Computed values

formula	symmetry	functional	remark	net spin moment [μB per atom]
CuGa2(SeO3)4	P21/c	r²SCAN+U+rVV10	the magnetic order is undecided	0.00
V5Si3N	P63/mcm	r2SCAN meta-GGA	-	0.00
Pr<sub>2</sub>NI	P6<sub>3</sub>/mmc, hexagonal	r2SCAN meta-GGA	4f moments left out	0.00
Sc<sub>4</sub>C<sub>3</sub>	I-43d, cubic	HSE06 hybrid DFT	-	0.00
Ba<sub>8</sub>Gd<sub>4</sub>Cu<sub>12</sub>O<sub>27</sub>	C2/m, monoclinic	r²SCAN+U	-	0.00
HoScO3	Pnma	r2SCAN meta-GGA	4f moments left out	0.00
K2Ti2O5	C2/m	HSE06 hybrid DFT	-	0.00
Rb2Zn3SiP4	C222	r²SCAN+rVV10	-	0.00
SrCa<sub>5</sub>O<sub>6</sub>	C2/m, monoclinic	HSE06 hybrid DFT	-	0.00
Li<sub>5</sub>NbO<sub>5</sub>	P-1, triclinic	HSE06 hybrid DFT	-	0.00
CdInAlSe<sub>4</sub>	I-4, tetragonal	r²SCAN+rVV10	-	0.00
Y<sub>4</sub>BSe<sub>3</sub>	Cmmm, orthorhombic	r²SCAN+rVV10	-	0.00